* Lu-Sc-Ni-Ga compound LuScNi$_2$Ga$_4$ (Amm2, no. 38): GGA-PBEsol formation enthalpy -0.69 eV/atom